GAM run on Sn3Ag7 [No. 12] finished: formation energy per atom = -0.05 eV/atom
r2SCAN run on PbSn2Si3C4Ge2 [No. 1] finished: average distance between Pb and its 4 nearest neighbours = 2.418 Å